{"compound": "NaICl2", "space_group": "P6_3/mmc", "method": "SCAN+rVV10", "remark": "doubtful: it includes the strain energy of another functional's geometry", "E_f [eV atom⁻¹]": -1.25}
{"compound": "Hf2TaNb3C4", "space_group": "C2", "method": "DFT-PBEsol", "mean density of states in a window of roughly ±0.4 eV centred on E_F [states/eV per atom]": 0.329, "polycrystalline shear modulus in the Voigt-Reuss-Hill approximation [GPa]": 138.1, "VRH-averaged elastic modulus E [GPa]": 342.4, "ω_max(Γ) of the simulation cell [cm^-1]": 689.4, "formation energy referenced to the Immm phases of HfNb2C2 and HfTa2C2 [meV atom⁻¹]": -1.299, "Poisson's ratio ν_H in the Hill approximation": 0.240}
{"compound": "W3B2", "space_group": "P4/mbm", "method": "PET-OMat-S (machine-learned potential)", "atomic volume [Å3/atom]": 11.7}
{"compound": "SnPt2Se6", "space_group": "P-3m1", "system": "+1.5% biaxial strain in the (0001) plane, other dimensions held", "method": "OFR2", "mean density of states in a window of roughly ±0.2 eV centred on E_F [states/eV per atom]": 0.112}
{"compound": "CaScCu2Pb2", "space_group": "P-3m1", "method": "r2SCAN+rVV10", "atomic volume [Å3/atom]": 21.8}
{"compound": "Li2AgAsS4", "space_group": "I-42m", "system": "(100) in-plane biaxial strain of +3%", "method": "HSE03+SOC", "calculated minimum direct energy gap [eV]": 2.581}
{"compound": "ZrVAs", "space_group": "Fmmm", "method": "DFT-r2SCAN", "atomic volume [Å3/atom]": 16.6}
{"compound": "Cu2HgPbS4", "space_group": "I-42m", "system": "+2% biaxial strain in the (001) plane", "method": "DFT-HSE06", "atomic volume [Å3/atom]": 22.5}
{"compound": "VCu", "space_group": "P4/mmm", "system": "fixed VPt cell", "method": "PET-OMat-S (machine-learned potential)", "lowest optical phonon frequency at Γ (imaginary shown as negative) [cm^-1]": 164.1}
{"compound": "InGa3BNP4", "space_group": "Cm", "method": "DFT (LDA)", "remark": "doubtful: it includes the strain energy of another functional's geometry", "E_f [eV atom⁻¹]": -0.26}
{"compound": "Hf3SnSe5Te3", "space_group": "P3m1", "method": "rev-vdW-DF2", "remark": "doubtful: it includes the strain energy of another functional's geometry", "E_f [eV atom⁻¹]": -0.94}
{"compound": "KNaZn2Sb2", "space_group": "P-3m1", "method": "WC", "hole effective mass (harmonic mean over directions) [mₑ]": 0.099}
{"compound": "Cu2InGaSeTe3", "space_group": "P1", "system": "under an applied pressure of 6 GPa", "method": "DFT-HSE06", "calculated minimum direct energy gap [eV]": 1.445}
{"compound": "Li2InGaTe4", "space_group": "I-4", "method": "DFT-PBEsol", "relative permittivity ε_r (electronic contribution, averaged over directions)": 7.460, "orientationally averaged refractive index in the long-wavelength limit": 2.731}
{"compound": "BeZnTe2", "space_group": "Pmn21", "system": "+1.2% uniaxial strain along [001]", "method": "vdW-DF2", "energy relative to the unstrained structure [meV atom⁻¹]": 0.596, "uniaxial stress (+ tensile, − compressive) [GPa]": 0.593}
{"compound": "ordered ZnSe0.75S0.25", "space_group": "P-43m", "method": "DFT-r2SCAN", "formation energy referenced to the F-43m phases of ZnS and ZnSe [meV atom⁻¹]": 7.103}
{"compound": "Mg5Zr3", "space_group": "I4/mmm", "method": "HISS", "calculated electronic band gap [eV]": 0.00}
{"compound": "Ca2CoNi2", "space_group": "C2/m", "method": "DFT (LDA)", "remark": "not the ground state", "mean density of states in a window of roughly ±0.4 eV centred on E_F [states/eV per atom]": 1.151, "maximum local spin moment [μB]": 0.597}
{"compound": "LuCuSn", "space_group": "P6_3/mmc", "method": "PET-OMAD-S (machine-learned potential)", "remark": "without LO-TO splitting", "highest-frequency Γ mode without LO–TO splitting [cm^-1]": 198}
{"compound": "CrPdNi4", "space_group": "F-43m", "method": "DFT-HSE06", "remark": "not the ground state", "atomic volume [Å3/atom]": 12.6}
{"compound": "YSc2InN4", "space_group": "Pmmm", "system": "(010) in-plane biaxial strain of +0.75%", "method": "DFT-r2SCAN", "maximum first-shell bond length around yttrium [Å]": 2.352, "strain perpendicular to the (010) plane [%]": -0.520}
{"compound": "SrZrF6", "space_group": "Fm-3m", "method": "DD-RSH-CAM", "calculated electronic band gap [eV]": 14.08}
{"compound": "AlB3N3As", "space_group": "Cm", "system": "fixed AlB3N3P cell", "method": "DFT-HSE06", "remark": "doubtful", "calculated electronic band gap [eV]": 0.33}
{"compound": "ZnAl4As4S", "space_group": "R3m", "system": "(0001) in-plane biaxial strain of +2.4%", "method": "AM05", "atomic volume [Å3/atom]": 23.1}